DFT results

Formula  Symmetry  System  Theory  Remark  Result
PdCr2Te4  I41/amd  substitutional Ni on the Cr site, 1 in 8  HSE06  -  density of states within about 0.4 eV of the Fermi level 0.340 states/eV per atom; spin polarisation near the Fermi level -13.05 %; net spin moment of the cell 19.99 μB; largest spin moment on one atom 3.347 μB
Sc12In3Sn  P4/mmm  substitutional Si on the In site (site 1 of 2), 1 in 6  GGA-PBEsol  doubtful: the average over energy may be far from the value at the Fermi level itself, and can even change the other way  density of states within about 0.4 eV of the Fermi level 1.438 states/eV per atom
blue gold (AuIn2)  -  substitutional Ag on the In site, 3.12% Ag  r²SCAN  doubtful  density of states within about 0.4 eV of the Fermi level 0.350 states/eV per atom
Ga4N3As  Pm  neutral vacant N site (site 4 of 6), 32-atom cell  GGA-PBEsol  -  density of states within about 0.4 eV of the Fermi level 0.123 states/eV per atom
Ca2PtPd3Si4  P-4m2  neutral Pt-on-Pd antisite (5-fold site), 40-atom cell  HSE06  -  density of states within about 0.4 eV of the Fermi level 0.368 states/eV per atom
NbAgIn2  P4/mmm  neutral vacant In site, 32-atom cell  HSE06  -  density of states within about 0.4 eV of the Fermi level 0.290 states/eV per atom
MnGaGe  P4/nmm  substitutional Bi on the Ge site, 1 in 8  GGA-PBEsol  -  density of states within about 0.4 eV of the Fermi level 0.598 states/eV per atom; spin polarisation near the Fermi level -39.22 %; net spin moment of the cell 12.58 μB; largest spin moment on one atom 1.928 μB
Sr3Nb2O7  I4/mmm  neutral vacant O site (site 1 of 3), 24-atom cell  BEEF-vdW  -  density of states within about 0.4 eV of the Fermi level 0.436 states/eV per atom
ScNi6Ge4  P-6m2  Bi substituting for Ge (9-fold site), 1 in 12  r²SCAN  doubtful: the average over energy may be far from the value at the Fermi level itself, and can even change the other way  density of states within about 0.4 eV of the Fermi level 0.509 states/eV per atom
MgTiRh4Zn2  P4/mmm  neutral vacant Zn site (site 2 of 2), 32-atom cell  GAM  -  density of states within about 0.4 eV of the Fermi level 0.514 states/eV per atom
Zr4N3  I4/mmm  neutral C interstitial, 35-atom cell  HSE06  -  density of states within about 0.4 eV of the Fermi level 0.321 states/eV per atom
Sr4BiP2  I-42d  substitutional Pb on the Bi site, 1 in 4  HSE06  -  density of states within about 0.4 eV of the Fermi level 0.382 states/eV per atom
delta-Al3Ni2  -  substitutional Pd on the Al site (6-fold site), 1 in 18  HSE06  -  density of states within about 0.4 eV of the Fermi level 0.278 states/eV per atom
Sr2Pt4Ga3Si  C222  -  SOGGA  -  density of states within about 0.4 eV of the Fermi level 0.450 states/eV per atom
Ir2Cu3Al5  C2/m  neutral vacant Al site (next to 5 Al, 4 Cu and 2 Ir), 30-atom cell  HSE06  -  density of states within about 0.4 eV of the Fermi level 0.277 states/eV per atom
TaIrCu2Ni2  Imm2  -  r²SCAN  -  density of states within about 0.4 eV of the Fermi level 0.704 states/eV per atom; energy of mixing from TaIrCu4 and TaIrNi4 in the F-43m structure 20.75 meV/atom